DFT results

When Sc6Ni2Ru (I4/mcm) (reaction: uptake_H2) is calculated with the RPA on a reaction (on r²SCAN's orbitals), the RPA energy released on H2 uptake is 2.10 eV per molecule. We ran the RPA on a reaction (on r²SCAN's orbitals) on BiNi2Sc5 (#140) and found that its RPA energy released on H2 uptake is 2.12 eV per molecule. We ran the RPA on a reaction (on r²SCAN's orbitals) on Y4Mg3Tl (R-3m) and found that its RPA energy released on H2 uptake is 2.26 eV per molecule.